{"formula": "Ca3HfZr2N6", "sg": "C2/m", "xc": "r2SCAN with spin–orbit coupling", "remark": "The undoped crystal's own electrons and holes change the coefficient by 10 μV/K or more up to 10¹⁸ per cm³ at 900 K, and the second set's often at heavier doping and lower temperature too. Those values hang on the gap, and on giving electrons and holes the same relaxation time. r2SCAN usually makes a gap too narrow. HSE06 gives these bands a gap of 1.38 eV", "undoped Seebeck coefficient (best conducting, 600 K) [μV/K]": -193, "undoped Seebeck coefficient (best conducting, 900 K) [μV/K]": -168, "undoped Seebeck coefficient (second, 600 K) [μV/K]": -191, "undoped Seebeck coefficient (second, 900 K) [μV/K]": -168, "undoped Seebeck coefficient (third, 600 K) [μV/K]": -468, "undoped Seebeck coefficient (third, 900 K) [μV/K]": -346}
{"formula": "ZnSnGe2O6", "sg": "C2/c", "xc": "r²SCAN", "remark": "without LO-TO splitting", "highest zone-center phonon frequency [cm-1]": 932}
{"formula": "Ba2CdB6O12", "sg": "R-3", "xc": "r²SCAN", "mean on site force constant (Ba) [N/m]": 92, "mean on site force constant (Cd) [N/m]": 138, "mean on site force constant (B) [N/m]": 651, "mean on site force constant (O) [N/m]": 390}
{"formula": "Ti2InN", "sg": "P63/mmc", "xc": "r²SCAN", "rms displacement along one axis at 298 K (Ti) [Å]": 0.061, "rms displacement along one axis at 298 K (In) [Å]": 0.074, "rms displacement along one axis at 298 K (N) [Å]": 0.065}